First-principles data

* Ag₃NiLa₂ (Pmm2): r2SCAN mean Bader charge (La) 1.46 e, mean Bader charge (Ni) -0.74 e, mean Bader charge (Ag) -0.73 e
* SnCu₆O₈ (Fm3̄m): r2SCAN+U mean Bader charge (Cu) 1.12 e, mean Bader charge (Sn) 2.52 e, mean Bader charge (O) -1.15 e
* Al₂CaSiN₄ (Pmn2₁): r2SCAN mean Bader charge (Ca) 1.48 e, mean Bader charge (Al) 2.47 e, mean Bader charge (Si) 3.15 e, mean Bader charge (N) -2.39 e
* Rb₇N₁₂Se (R3̄): r2SCAN mean Bader charge (Rb) 0.83 e, mean Bader charge (N) -0.36 e, mean Bader charge (Se) -1.46 e
* Ir₂BiBa₃O₉ (C2/c): r2SCAN mean Bader charge (Ba) 1.61 e, mean Bader charge (Bi) 2.03 e, mean Bader charge (Ir) 1.79 e, mean Bader charge (O) -1.16 e
* CrV₁₅ (Cmmm): r2SCAN mean Bader charge (V) 0.05 e, mean Bader charge (Cr) -0.70 e
* NbBaO₂N (P4mm): r2SCAN mean Bader charge (Ba) 1.56 e, mean Bader charge (Nb) 2.57 e, mean Bader charge (O) -1.33 e, mean Bader charge (N) -1.48 e
* CuLaTeS (P2₁/c): r2SCAN mean Bader charge (La) 1.82 e, mean Bader charge (Cu) 0.25 e, mean Bader charge (Te) -0.85 e, mean Bader charge (S) -1.22 e
* Pd₂Rh₄Hf₂B (I4/mmm): r2SCAN mean Bader charge (Hf) 1.84 e, mean Bader charge (Rh) -0.68 e, mean Bader charge (Pd) -0.60 e, mean Bader charge (B) 0.24 e
* Ta5Te8 (C2/m): r2SCAN+rVV10 mean Bader charge (Ta) 1.15 e, mean Bader charge (Te) -0.72 e
* Rh₄Ag₃CaO₁₂ (Im3̄): r2SCAN mean Bader charge (Ag) 1.17 e, mean Bader charge (Ca) 1.64 e, mean Bader charge (Rh) 1.55 e, mean Bader charge (O) -0.95 e
* InZnDy (P6₃/mmc): r2SCAN mean Bader charge (Dy) 1.44 e, mean Bader charge (Zn) -0.53 e, mean Bader charge (In) -0.91 e
* Pt₂RhLa₂Ca₂ (C2/m): r2SCAN mean Bader charge (Ca) 1.31 e, mean Bader charge (La) 1.39 e, mean Bader charge (Rh) -1.86 e, mean Bader charge (Pt) -1.77 e
* Ni₁₃Sc₄C₄ (Cmmm): r2SCAN mean Bader charge (Sc) 1.65 e, mean Bader charge (Ni) -0.21 e, mean Bader charge (C) -0.97 e
* Ir₂Ta₂Mg (P4/mbm): r2SCAN mean Bader charge (Mg) 1.50 e, mean Bader charge (Ta) 1.26 e, mean Bader charge (Ir) -1.97 e
* AcAgNa₂Cl₆ (R3): r2SCAN+rVV10 mean Bader charge (Na) 0.88 e, mean Bader charge (Ag) 0.65 e, mean Bader charge (Ac) 2.26 e, mean Bader charge (Cl) -0.78 e